the reaction SiBr3I* → SiBr3* + I* on Si-terminated TaSi2(10-12) was studied in r2SCAN+rVV10//rev-vdW-DF2 (remark: the same calculation in rev-vdW-DF2 missed its lab check), where its activation barrier from the adsorbed reactant equals 0.25 eV and its energy of the transition state relative to the gas-phase reactant equals -0.30 eV.
The band of the rock of CH2 bonded to C and N (mixed with the rock of CH3 bonded to C; rock of CH3 bonded to N; the higher in wavenumber of 2 such; 2 modes per cell) at the reacting site after the step Ge-H* + Hf(NEtMe)4 → Ge-Hf(NEtMe)3* + HNEtMe on Ge(100)-(2×1):H with one H bonded to each Ge of every dimer (1.3 nm² cell) was studied in rev-vdW-DF2 (remark: the product may have lower forms), where its harmonic wavenumber (intensity-weighted mean) equals 1123 cm-1.
the Cl-doped Σ9 (114)[1-10] symmetric tilt grain boundary in bcc Mo (interstitial, 2.37 solute atoms per nm²) was studied in r2SCAN + Landauer transport (remark: this method missed its lab check on pure metals' clean boundaries), where its specific resistance added to the clean boundary's equals 0.186 fΩ m², its specific resistance equals 1.08 fΩ m², its mean electron reflection probability equals 57.0 % and its Landauer conductance per area equals 0.5290 ×10¹⁵ S/m².
Within GGA-PBEsol, the band of the wag of NH2 bonded to Al (mixed with the torsion of NH2 bonded to Al; 5 modes per cell) at the reacting site before the step N-H* + HfCl4 → N-HfCl3* + HCl on AlN(10-10) surface with each top-layer Al capped by one NH$_2$ and each top-layer N by one H (0.9 nm² cell) (remark: less sure, as it couples to atoms that were held) is found to have a harmonic wavenumber (intensity-weighted mean) of 622 cm-1.
Within r2SCAN with semicore states, a Zn atom (bonded to 4 O at 1.93 to 2.03 Å) in amorphous In-Ga-Zn oxide (In:Ga:Zn = 1:2:1) (defect-free, quenched sample 3) (remark: such values missed their lab check; a learned potential made the glass) is found to have a quadrupole coupling C_Q of ⁶⁷Zn of 19.8 MHz.
Within r2SCAN + spin-orbit coupling, tetragonal Hg1 Pd5 Se1 [P4/mmm, tetragonal] (r2SCAN structure) is found to have a product ρλ of resistivity and mean free path (constant mean free path, along a) of 27.1 ×10⁻¹⁶ Ω m², a product ρλ of resistivity and mean free path (constant mean free path, along c) of 26.8 ×10⁻¹⁶ Ω m² and a product ρλ of resistivity and mean free path (constant mean free path, from the conductivity's mean over directions) of 27.0 ×10⁻¹⁶ Ω m².
Within r2SCAN+rVV10, substitutional Cd on the Al site at the 180° domain wall lying in the (10-10) plane of wurtzite AlN (the zigzag inversion boundary IDB*, charge -1, one defect per 93 Å² of wall, wall moving held flat) (remark: not checked against measurements) is found to have a barrier for the same area of wall without the defect of 3.109 eV.
gaseous CoO (name: cobalt monoxide) was studied in B2GP-PLYP-D3(BJ)//ωB97X-D3(BJ) (remark: not checked against measurements; spin-contaminated; a ground state's spin is unsure), where its adiabatic electron affinity equals 1.95 eV.
A C-for-O substitution in ferroelectric orthorhombic HfO$_2$ (charge +1, spin 1/2, on the O site with 4 Hf at a mean 2.18 Å, about C1 symmetry, nucleus: O with 3 Hf at 2.04 to 2.22 Å, 2.56 Å from the atom with the most spin) was studied in HSE06 (remark: the electron may be partly the host's own), where its principal ¹⁷O hyperfine value (smallest in size) equals -14.3 MHz, its principal ¹⁷O hyperfine value (middle in size) equals -14.5 MHz, its principal ¹⁷O hyperfine value (largest in size) equals -34.3 MHz and its core-polarization part of the isotropic ¹⁷O hyperfine coupling equals 4.97 MHz.
Within r²SCAN, a Ga atom (bonded to 5 O; to 6 O without the defect; 2.54 Å from the defect) at an O vacancy (charge 0; the missing O was bonded to 1 In, 2 Ga and 1 Zn; nearest metals In at 1.6 Å, Zn at 2.0 Å, Ga at 2.3 Å, Ga at 2.5 Å and Ga at 2.8 Å) in InGaZnO$_4$ in the amorphous state (remark: not checked against measurements; a learned potential made the glass; with the core hole its sign may differ) is found to have an initial-state Ga 1s binding-energy shift (relative to its element's mean in the defect-free film) of 0.26 eV and an initial-state Ga 1s binding-energy shift (relative to the same atom without the defect) of 0.08 eV.
Within transition-state theory on rev-vdW-DF2//r2SCAN+rVV10, bis(ethylcyclopentadienyl)ruthenium adsorbed on a full inhibitor layer of bis(dimethylamino)dimethylsilane (bound by SiMe2(NMe2)2 + H* → SiC4H12N* + C2H7N; 2.1 per nm²), less one molecule per cell, on OH-terminated amorphous SiO$_2$ (4.1 OH nm⁻²) (1.45 nm² cell, gas at 10 Pa) (remark: not checked against measurements; one patch of a glass that a learned potential made; the reference layer relaxed to a lower form; the slab has a lower form; with estimated vibrations) is found to have a log10 of the equilibrium fractional coverage by the intact molecule, ignoring reactions (250 °C) of -6.8.
The reaction Ru(EtCp)2 → C14H17Ru* + H* (by C-H scission; Ru(EtCp)2 = bis(ethylcyclopentadienyl)ruthenium) at a full inhibitor layer of hexamethyldisilazane (bound by SiMe3(NHSiMe3) → Si2C6H18N* + ½ H2; 1.9 per nm²) on bare (0001) face of ruthenium (1.57 nm² cell) was studied in rev-vdW-DF2//r2SCAN+rVV10 (remark: not checked against measurements), where its transition-state energy (relative to the separated reactants) equals 0.53 eV, its activation barrier (from the adsorbed state) equals 1.15 eV, its shift of the transition-state energy by the inhibitor (inhibited less uninhibited surface, each at its best site) equals 2.36 eV and its reaction energy (from the separated reactants to the adsorbed products) equals 0.15 eV.
Within ωB97X-D3(BJ), gaseous InCl2(OMe)⁻ (doublet, anion of: dichloro(methoxo)indium) is found to have a In-Cl distance (center to ligand) of 2.446 Å, a In-O distance of 2.049 Å, a Cl-In-Cl angle of 106 degrees, a smallest Cl-In-O angle of 105 degrees and a largest Cl-In-O angle of 106 degrees.
Within rev-vdW-DF2, AlHCl2 adsorbed on Ir(111) (remark: this method missed its lab check on binding energies; a bond is so stretched that an adsorbate may be little more than its pieces) is found to have a harmonic free energy of adsorption at 10 Pa (200 °C) of -1.78 eV, a harmonic free energy of adsorption at 10 Pa (300 °C) of -1.52 eV and a harmonic free energy of adsorption at 10 Pa (400 °C) of -1.27 eV.
Within B3LYP-D4/C-PCM with no outer waters, [ZrF$_2$(H$_2$O)$_6$]²⁺(aq) (dodecahedral, singlet) is found to have a highest harmonic wavenumber of 3818 cm-1.
lone vanadium atom on a free-standing one-layer 1H-MoS$_2$ membrane with a small pore of two neighbouring missing S columns was studied in HSE06+rVV10 on r2SCAN+rVV10 geometries (remark: not checked against measurements; a trap on the path costs more to leave; assumes that the spin changes freely; leaving the opening costs more), where its barrier to pass through the sheet from where it lands equals 1.21 eV.
Within ωB97M-V//PBE0-D3(BJ), the gas-phase reaction ZrCl4(PH3) → ZrCl4 + PH3 (remark: not checked against measurements) is found to have a bond dissociation enthalpy at 298 K of 38.8 kJ/mol, a Gibbs energy of reaction at 298 K and 1 bar of -1 kJ/mol, a Gibbs energy of reaction at 500 K and 1 bar of -28 kJ/mol and a Gibbs energy of reaction at 700 K and 1 bar of -55 kJ/mol.
Within RPBE//rev-vdW-DF2, an adlayer of Cp on Al/Ir-terminated IrAl(110) (1.02 nm² cell) (remark: not checked against measurements; lies above a mixture of thinner and denser layers in rev-vdW-DF2) is found to have a mean formation energy per adsorbate (2.9 per nm², against CH4(g) and H2(g)) of 6.80 eV.
Within LAK, C on O's site in a stack of orthorhombic Hf0.5Zr0.5O2 between W(001) electrodes with 6.0 more O per nm² (in the electrode's outer plane at interface 1, at a site bonded to 1 W + 2 Zr, 7.5×10¹³ per cm²) (remark: one site in one model; the defect moves or rebonds away from this site; not checked against measurements) is found to have a formation energy at the electrode's Fermi level (against graphite and O2 molecules) of 4.70 eV.
the aqueous cleavage of the Si-O bond of Si(OH)3-OB(OH)3⁻ (a cluster model of borosilicate glass) by HF with H3O⁺ (3 further explicit waters, etchant at 1 mol/L, its parts already together, associative path) was studied in LC-ωPBE-D3(BJ)/SMD//B3LYP-D4 (remark: this method missed its lab check; in ωB97M-V/SMD it lies below a neighboring minimum, so is no barrier from that side), where its Gibbs energy of the second transition state relative to the separated reactants (H transfer, 25 °C) equals 0.3 kJ/mol and its Gibbs energy of the fourth transition state relative to the separated reactants (H transfer, 25 °C) equals -2.3 kJ/mol.
Within LAK on r2SCAN geometries, an O atom (bonded to 2 In, 1 Ga and 1 Zn at 1.86 to 2.53 Å) in amorphous In-Ga-Zn-O (In:Ga:Zn = 2:1:1) (defect-free, quenched sample 6) (remark: such values missed their lab check; a learned potential made the glass) is found to have a quadrupole coupling C_Q of ¹⁷O of -2.34 MHz.
gaseous SnF2Cl⁻ (singlet, anion of: chlorodifluorotin) was studied in ωB97X-D3(BJ), where its harmonic wavenumber (mode 1 of 6 in ascending order) equals 127 cm-1, its harmonic wavenumber (mode 2 of 6 in ascending order) equals 146 cm-1, its harmonic wavenumber (mode 3 of 6 in ascending order) equals 190 cm-1, its harmonic wavenumber (mode 4 of 6 in ascending order) equals 280 cm-1, its harmonic wavenumber (mode 5 of 6 in ascending order) equals 497 cm-1 and its harmonic wavenumber (mode 6 of 6 in ascending order) equals 520 cm-1.
Within rev-vdW-DF2, the reaction B2* → 2 B* on Al-terminated γ-TiAl(110) (remark: the saddle has no imaginary mode on a rigid slab; the barrier may be too low, as DFT didn't follow the whole path) is found to have a B-B distance in the transition state (breaking bond) of 3.53 Å, a net Bader charge on the adsorbate in the transition state of -3.90 e and a zero-point correction to the forward barrier of -0.04 eV.
Pca2₁ HfO$_2$ with 18.8% Lu on cation sites, compensated by vacancies on 4.69% of O sites (stress-free, one quasi-random Hf26Lu6O61 cell) was studied in GGA-PBEsol (remark: the polar phase is strongly distorted; a more distorted form of the stress-free polar phase is lower), where its mean static permittivity (at fixed strain) equals 25.1, its static permittivity along the long axis a (at fixed strain) equals 21.2, its static permittivity along b (at fixed strain) equals 25.7 and its static permittivity along the polar axis c (at fixed strain) equals 28.4.